First-principles data

- neutral K atom interacting with a neutral Hg atom in vacuum, lowest electronic state found, relative to the separate atoms: scalar-relativistic MP2 (remark: not checked against measurements) interatomic potential at 2.8 Å 0.405 eV, interatomic potential at 3 Å 0.172 eV, interatomic potential at 3.25 Å 0.030 eV
- an isolated pair of neutral Y and Xe atoms, lowest electronic state found, relative to the separate atoms: scalar-relativistic MP2 (remark: not checked against measurements; less sure, as one determinant describes the pair poorly) interatomic potential at 2 Å 9.514 eV
- neutral Ga atom interacting with a neutral Rb atom in vacuum, lowest electronic state found, relative to the separate atoms: scalar-relativistic LDA (remark: not checked against measurements) interatomic potential at 0.25 Å 11576.9 eV, interatomic potential at 0.3 Å 7467.2 eV, interatomic potential at 0.35 Å 4987.3 eV, interatomic potential at 0.4 Å 3485.2 eV, interatomic potential at 0.45 Å 2486.6 eV, interatomic potential at 0.5 Å 1816.1 eV
- an isolated pair of neutral V and Ga atoms, lowest electronic state found, relative to the separate atoms: scalar-relativistic LDA (remark: not checked against measurements) interatomic potential at 0.25 Å 7714.3 eV, interatomic potential at 0.3 Å 4992.9 eV, interatomic potential at 0.35 Å 3417.5 eV, interatomic potential at 0.4 Å 2433.1 eV, interatomic potential at 0.45 Å 1692.5 eV, interatomic potential at 0.5 Å 1193.4 eV
- neutral Cr atom interacting with a neutral Mo atom in vacuum, lowest electronic state found, relative to the separate atoms: scalar-relativistic Hartree-Fock (remark: not checked against measurements) interatomic potential at 1.2 Å 39.41 eV, interatomic potential at 1.3 Å 25.60 eV, interatomic potential at 1.4 Å 17.11 eV, interatomic potential at 1.5 Å 11.89 eV, interatomic potential at 1.6 Å 8.537 eV, interatomic potential at 1.8 Å 4.614 eV
- an isolated pair of neutral V and Cu atoms, lowest electronic state found, relative to the separate atoms: scalar-relativistic CCSD(T) (remark: not checked against measurements) interatomic potential at 0.25 Å 7318.8 eV, interatomic potential at 0.3 Å 4713.6 eV, interatomic potential at 0.35 Å 3207.5 eV, interatomic potential at 0.4 Å 2283.4 eV, interatomic potential at 0.45 Å 1617.2 eV, interatomic potential at 0.5 Å 1131.6 eV
- an isolated pair of neutral Pd and Xe atoms, lowest electronic state found, relative to the separate atoms: scalar-relativistic r2SCAN (remark: not checked against measurements) interatomic potential at 1.4 Å 46.18 eV, interatomic potential at 1.5 Å 29.56 eV, interatomic potential at 1.6 Å 18.73 eV, interatomic potential at 1.8 Å 6.959 eV, interatomic potential at 2 Å 1.993 eV, interatomic potential at 2.2 Å 0.073 eV
- neutral Ti atom interacting with a neutral Nb atom in vacuum, lowest electronic state found, relative to the separate atoms: scalar-relativistic MP2 (remark: not checked against measurements; far from CCSD(T), as second order isn't enough) interatomic potential at 1.3 Å 18.58 eV, interatomic potential at 1.4 Å 7.801 eV, interatomic potential at 1.5 Å 1.706 eV, interatomic potential at 1.6 Å -2.374 eV
- an isolated pair of neutral B and S atoms, lowest electronic state found, relative to the separate atoms: scalar-relativistic LDA (remark: not checked against measurements) interatomic potential at 0.07 Å 10358.1 eV, interatomic potential at 0.1 Å 6149.2 eV, interatomic potential at 0.125 Å 4326.2 eV, interatomic potential at 0.15 Å 3204.2 eV, interatomic potential at 0.2 Å 1952.1 eV, interatomic potential at 0.25 Å 1285.7 eV
- neutral S atom interacting with a neutral V atom in vacuum, lowest electronic state found, relative to the separate atoms: scalar-relativistic LDA (remark: not checked against measurements) interatomic potential at 1.8 Å -5.166 eV
- neutral Kr atom interacting with a neutral Hg atom in vacuum, lowest electronic state found, relative to the separate atoms: scalar-relativistic CCSD(T) (remark: not checked against measurements) interatomic potential at 1.8 Å 11.93 eV, interatomic potential at 2 Å 6.269 eV, interatomic potential at 2.2 Å 3.394 eV, interatomic potential at 2.4 Å 1.859 eV, interatomic potential at 2.6 Å 1.012 eV, interatomic potential at 2.8 Å 0.538 eV
- neutral Be atom interacting with a neutral K atom in vacuum, lowest electronic state found, relative to the separate atoms: scalar-relativistic MP2 (remark: not checked against measurements) interatomic potential at 0.3 Å 835.9 eV, interatomic potential at 0.35 Å 584.7 eV, interatomic potential at 0.4 Å 421.2 eV, interatomic potential at 0.45 Å 313.0 eV, interatomic potential at 0.5 Å 239.8 eV, interatomic potential at 0.6 Å 152.6 eV
- neutral Cd atom interacting with a neutral Cs atom in vacuum, lowest electronic state found, relative to the separate atoms: scalar-relativistic LDA (remark: not checked against measurements) interatomic potential at 2.4 Å 2.277 eV, interatomic potential at 2.6 Å 1.312 eV, interatomic potential at 2.8 Å 0.702 eV, interatomic potential at 3 Å 0.282 eV, interatomic potential at 3.25 Å -0.012 eV, interatomic potential at 3.5 Å -0.153 eV
- neutral Ni atom interacting with a neutral Sb atom in vacuum, lowest electronic state found, relative to the separate atoms: scalar-relativistic PBE0 (remark: not checked against measurements) interatomic potential at 0.3 Å 8853.2 eV, interatomic potential at 0.35 Å 5955.2 eV, interatomic potential at 0.4 Å 4162.3 eV, interatomic potential at 0.45 Å 2992.1 eV, interatomic potential at 0.5 Å 2136.4 eV, interatomic potential at 0.6 Å 1138.4 eV
- neutral As atom interacting with a neutral Se atom in vacuum, lowest electronic state found, relative to the separate atoms: scalar-relativistic CCSD(T) (remark: not checked against measurements) interatomic potential at 0.7 Å 567.8 eV, interatomic potential at 0.8 Å 325.4 eV, interatomic potential at 0.9 Å 196.9 eV, interatomic potential at 1 Å 124.2 eV, interatomic potential at 1.1 Å 80.06 eV, interatomic potential at 1.2 Å 51.53 eV
- neutral He atom interacting with a neutral W atom in vacuum, lowest electronic state found, relative to the separate atoms: scalar-relativistic LDA (remark: not checked against measurements; lacks spin-orbit coupling, which matters here) interatomic potential at 2 Å 0.359 eV, interatomic potential at 2.2 Å 0.187 eV, interatomic potential at 2.4 Å 0.093 eV, interatomic potential at 2.6 Å 0.039 eV, interatomic potential at 2.8 Å 0.009 eV, interatomic potential at 3 Å -0.007 eV